Calculated properties

crystal; space group; case; method; result
Ru2AuAl3; -; (110) film, about 11 Å thick (on the ordered crystal's own axes); optPBE-vdW; WF 4.9 eV
Li₄Sr₃Si₂N₆; C2/m; C incorporated on the N sublattice (7-fold site), on 1 of 18 sublattice sites; r²SCAN; "total magnetic moment per cell 1 μB; maximum local spin moment 0.423 μB"
CsScS2; R3m; Sb substituting for S (site 2 of 2), 1 in 14; v2-sregTM; "total magnetic moment per cell 0.995 μB; maximum local spin moment 0.259 μB"
HfSnS₄; P3̄m1; neutral Hf monovacancy, 36 atoms/cell; r2SCAN+D3(BJ); "mean outward displacement of first-shell atoms from the defect site -0.235 Å; max. displacement of host atoms 0.915 Å"
Cd₂Zn₂S₃Te; Pm; neutral Zn antisite on the Cd site (next to 3 S and 1 Te), 32-atom supercell, referenced to the pure elements; MACE-MPA-0 (machine-learned potential); formation energy -0.3 eV
(100)-oriented Sr₂Fe₂OSe₂F₂ surface; I4/mmm; 4.0-Å-thick slab; GGA-PBEsol; ionization potential (IP) 4.3 eV
SrI₂; R3̄m; 2D form, layer count 2; HSE06+D3; ionization potential (IP) 7.4 eV
BaCaCdPBi; Cmc2₁; -; r²SCAN; m_e* 0.35 mₑ